Calculated properties

gas-phase reaction AuMe3(CNMe) → AuMe3 + CNMe, CNMe: methyl isocyanide / a collision-limit estimate on r2SCAN-D4//PBE0-D3(BJ) (remark: not checked against measurements) / upper limit of log10 k∞ (k∞ in s⁻¹) at 200 °C: 1.4 / upper limit of log10 k∞ (k∞ in s⁻¹) at 300 °C: 4.2 / upper limit of log10 k∞ (k∞ in s⁻¹) at 400 °C: 6.2
gas-phase reaction Cr(vtms)(CO)5 → Cr(CO)5 + SiMe3(vinyl), vtms: vinyltrimethylsilane / a collision-limit estimate on ωB97M(2)//PBE0-D3(BJ) (remark: not checked against measurements) / upper limit of log10 k∞ (k∞ in s⁻¹) at 200 °C: 4.1 / upper limit of log10 k∞ (k∞ in s⁻¹) at 300 °C: 6.9 / upper limit of log10 k∞ (k∞ in s⁻¹) at 400 °C: 8.8
gas-phase reaction CrO2(NEtMe)2 → CrO2(NEtMe) + NEtMe / a collision-limit estimate on PBE0-D3(BJ) (remark: not checked against measurements) / upper limit of log10 k∞ (k∞ in s⁻¹) at 200 °C: -3.4 / upper limit of log10 k∞ (k∞ in s⁻¹) at 300 °C: 0.8 / upper limit of log10 k∞ (k∞ in s⁻¹) at 400 °C: 3.7
the gas-phase reaction MgClBr → MgCl + Br / a collision-limit estimate on r2SCAN-D4//PBE0-D3(BJ) (remark: not checked against measurements) / upper limit of log10 k∞ (k∞ in s⁻¹) at 200 °C: -27.5 / upper limit of log10 k∞ (k∞ in s⁻¹) at 300 °C: -19.9 / upper limit of log10 k∞ (k∞ in s⁻¹) at 400 °C: -14.5
the gas-phase reaction GaF3(SMe2) → GaF3 + Me2S / a collision-limit estimate on CCSD(T)//PBE0-D3(BJ) (remark: not checked against measurements) / upper limit of log10 k∞ (k∞ in s⁻¹) at 200 °C: 3.5 / upper limit of log10 k∞ (k∞ in s⁻¹) at 300 °C: 6.0 / upper limit of log10 k∞ (k∞ in s⁻¹) at 400 °C: 7.7
gas-phase reaction MnCp(CO)2(PMe3) → MnCp(CO)(PMe3) + CO / a collision-limit estimate on CCSD(T)//PBE0-D3(BJ) (remark: not checked against measurements) / upper limit of log10 k∞ (k∞ in s⁻¹) at 200 °C: -5.0 / upper limit of log10 k∞ (k∞ in s⁻¹) at 300 °C: -0.7 / upper limit of log10 k∞ (k∞ in s⁻¹) at 400 °C: 2.3
gas-phase reaction Fe(dmap)3 → Fe(dmap)2 + dmap, dmap: 1-dimethylamino-2-propoxo / a collision-limit estimate on r2SCAN-D4//PBE0-D3(BJ) (remark: not checked against measurements; a ground state's spin is unsure) / upper limit of log10 k∞ (k∞ in s⁻¹) at 200 °C: -7.8 / upper limit of log10 k∞ (k∞ in s⁻¹) at 300 °C: -2.7 / upper limit of log10 k∞ (k∞ in s⁻¹) at 400 °C: 0.9
gas-phase reaction SbCl2(NiPr2) → SbCl2 + NiPr2 / a collision-limit estimate on ωB97M(2)//PBE0-D3(BJ) (remark: not checked against measurements) / upper limit of log10 k∞ (k∞ in s⁻¹) at 200 °C: -6.8 / upper limit of log10 k∞ (k∞ in s⁻¹) at 300 °C: -2.1 / upper limit of log10 k∞ (k∞ in s⁻¹) at 400 °C: 1.2
the gas-phase reaction TaCl4(Me-amd) → TaCl3(Me-amd) + Cl, Me-amd: N,N'-dimethylacetamidinato / a collision-limit estimate on CCSD(T)//PBE0-D3(BJ) (remark: not checked against measurements) / upper limit of log10 k∞ (k∞ in s⁻¹) at 200 °C: -24.0 / upper limit of log10 k∞ (k∞ in s⁻¹) at 300 °C: -16.8 / upper limit of log10 k∞ (k∞ in s⁻¹) at 400 °C: -11.8
gas-phase reaction SiCl3(OPh) → SiCl3 + OPh / a collision-limit estimate on PBE0-D3(BJ) (remark: not checked against measurements) / upper limit of log10 k∞ (k∞ in s⁻¹) at 200 °C: -22.8 / upper limit of log10 k∞ (k∞ in s⁻¹) at 300 °C: -15.3 / upper limit of log10 k∞ (k∞ in s⁻¹) at 400 °C: -10.1
gas-phase reaction Fe(C6H6)(C4H6) → Fe(C4H6) + C6H6, C4H6: butadiene / a collision-limit estimate on ωB97M(2)//PBE0-D3(BJ) (remark: not checked against measurements; far from the other functionals) / upper limit of log10 k∞ (k∞ in s⁻¹) at 200 °C: -30.6 / upper limit of log10 k∞ (k∞ in s⁻¹) at 300 °C: -21.7 / upper limit of log10 k∞ (k∞ in s⁻¹) at 400 °C: -15.5
gas-phase reaction WO2 → WO + O / a collision-limit estimate on ωB97M(2)//PBE0-D3(BJ) (remark: not checked against measurements; spin-orbit coupling is treated only roughly; a ground state's spin is unsure) / upper limit of log10 k∞ (k∞ in s⁻¹) at 200 °C: -57.1 / upper limit of log10 k∞ (k∞ in s⁻¹) at 300 °C: -44.3 / upper limit of log10 k∞ (k∞ in s⁻¹) at 400 °C: -35.3
gas-phase reaction Zr(SiMe3)4 → Zr(SiMe3)3 + SiMe3 / a collision-limit estimate on ωB97M(2)//PBE0-D3(BJ) (remark: not checked against measurements) / upper limit of log10 k∞ (k∞ in s⁻¹) at 200 °C: -6.7 / upper limit of log10 k∞ (k∞ in s⁻¹) at 300 °C: -2.0 / upper limit of log10 k∞ (k∞ in s⁻¹) at 400 °C: 1.3
gas-phase reaction BH2Me → BHMe + H / a collision-limit estimate on CCSD(T)//PBE0-D3(BJ) (remark: not checked against measurements) / upper limit of log10 k∞ (k∞ in s⁻¹) at 200 °C: -31.4 / upper limit of log10 k∞ (k∞ in s⁻¹) at 300 °C: -22.9 / upper limit of log10 k∞ (k∞ in s⁻¹) at 400 °C: -17.0
gas-phase reaction Se(OEt)2 → Se(OEt) + OEt / a collision-limit estimate on PBE0-D3(BJ) (remark: not checked against measurements) / upper limit of log10 k∞ (k∞ in s⁻¹) at 200 °C: -4.6 / upper limit of log10 k∞ (k∞ in s⁻¹) at 300 °C: -0.3 / upper limit of log10 k∞ (k∞ in s⁻¹) at 400 °C: 2.8
gas-phase reaction TaCl(NH2)4 → Ta(NH2)4 + Cl / a collision-limit estimate on CCSD(T)//PBE0-D3(BJ) (remark: not checked against measurements) / upper limit of log10 k∞ (k∞ in s⁻¹) at 200 °C: -30.5 / upper limit of log10 k∞ (k∞ in s⁻¹) at 300 °C: -22.2 / upper limit of log10 k∞ (k∞ in s⁻¹) at 400 °C: -16.4
gas-phase reaction [Li(OiPr)]2 → 2 Li(OiPr) / a collision-limit estimate on ωB97M(2)//PBE0-D3(BJ) (remark: not checked against measurements) / upper limit of log10 k∞ (k∞ in s⁻¹) at 200 °C: -7.2 / upper limit of log10 k∞ (k∞ in s⁻¹) at 300 °C: -2.5 / upper limit of log10 k∞ (k∞ in s⁻¹) at 400 °C: 0.7
gas-phase reaction [Zr(nPr)4]2 → 2 Zr(nPr)4 / a collision-limit estimate on r2SCAN-D4//PBE0-D3(BJ) (remark: not checked against measurements; at the collision or kT/h limit) / upper limit of log10 k∞ (k∞ in s⁻¹) at 200 °C: 13.0
the gas-phase reaction AgCl(CO) → AgCl + CO / a collision-limit estimate on ωB97M-V//PBE0-D3(BJ) (remark: not checked against measurements) / upper limit of log10 k∞ (k∞ in s⁻¹) at 200 °C: 7.1 / upper limit of log10 k∞ (k∞ in s⁻¹) at 300 °C: 8.9 / upper limit of log10 k∞ (k∞ in s⁻¹) at 400 °C: 10.2
gas-phase reaction MoFCl4 → MoFCl3 + Cl / a collision-limit estimate on ωB97M(2)//PBE0-D3(BJ) (remark: not checked against measurements) / upper limit of log10 k∞ (k∞ in s⁻¹) at 200 °C: -5.8 / upper limit of log10 k∞ (k∞ in s⁻¹) at 300 °C: -1.8 / upper limit of log10 k∞ (k∞ in s⁻¹) at 400 °C: 1.0
gas-phase reaction TiCl3(OH) → TiCl2(OH) + Cl / a collision-limit estimate on ωB97M-V//PBE0-D3(BJ) (remark: not checked against measurements) / upper limit of log10 k∞ (k∞ in s⁻¹) at 200 °C: -22.9 / upper limit of log10 k∞ (k∞ in s⁻¹) at 300 °C: -16.0 / upper limit of log10 k∞ (k∞ in s⁻¹) at 400 °C: -11.1
gas-phase reaction ZrCp2(OMe)2 → ZrCp2(OMe) + OMe / a collision-limit estimate on CCSD(T)//PBE0-D3(BJ) (remark: not checked against measurements) / upper limit of log10 k∞ (k∞ in s⁻¹) at 200 °C: -24.7 / upper limit of log10 k∞ (k∞ in s⁻¹) at 300 °C: -17.1 / upper limit of log10 k∞ (k∞ in s⁻¹) at 400 °C: -11.7
gas-phase reaction BMe2(hmds) → BMe2 + hmds, hmds: bis(trimethylsilyl)amido / a collision-limit estimate on PBE0-D3(BJ) (remark: not checked against measurements) / upper limit of log10 k∞ (k∞ in s⁻¹) at 200 °C: -34.9 / upper limit of log10 k∞ (k∞ in s⁻¹) at 300 °C: -25.0 / upper limit of log10 k∞ (k∞ in s⁻¹) at 400 °C: -18.1
gas-phase reaction CuCl2 → CuCl + Cl / a collision-limit estimate on PBE0-D3(BJ) (remark: not checked against measurements) / upper limit of log10 k∞ (k∞ in s⁻¹) at 200 °C: -13.3 / upper limit of log10 k∞ (k∞ in s⁻¹) at 300 °C: -8.1 / upper limit of log10 k∞ (k∞ in s⁻¹) at 400 °C: -4.5